Computed values

Task: estimate the r2SCAN+D4 result for the (001) surface of Ag4Ta7SbF48 [P1].
Answer: γ_surf 0.16 J/m²

Task: estimate the r2SCAN+rVV10 result for the Y2SiP(010) surface [Cmcm, #63].
Answer: γ_surf 1.16 J/m²

Task: estimate the HSE06+D3 result for ZnIn2GeN4 [I-42m].
Answer: ΔHf -0.13 eV per atom

Task: estimate the the study of adsorption in BEEF-vdW (on RPBE's structures) result for a (312)-oriented surface of Fe-Ni compound Fe5Ni7 [C2/m, #12].
Answer: σ_BEEF-vdW(ΔE_ads(H)) 0.06 eV

Task: estimate the PBEsol result for iron silver silicide (Fe64AgSi63) [Pm-3m, #221].
Answer: average volume per atom 10.2 Å³/atom

Q: What does r2SCAN+rVV10 give for Wadsley–Roth VNb9O25?
A: The ΔHf is -2.89 eV per atom.

Q: What does r2SCAN give for the (111) surface of ZrCuSiAs [P4/nmm]?
A: The γ_surf is 1.51 J/m².

Task: estimate the r2SCAN result for Zr8C3O2 [C2/m, #12].
Answer: average volume per atom 15.4 Å³/atom

Q: What does an optimally tuned hybrid with spin-orbit coupling give for cubic double perovskite BiYBa2O6?
A: The calculated band gap is 4.42 eV.

Task: estimate the r2SCAN result for Mn2As [P4/nmm].
Answer: ΔHf -0.36 eV per atom

Q: What does r2SCAN give for cupromolybdite (Mo2Cu3O9)?
A: The total magnetic moment per atom is 0.00 μ_B/atom.

Task: estimate the HSE06 result for scandium tantalum oxide (ScTaO4) [C2/c, #15].
Answer: calculated band gap 5.42 eV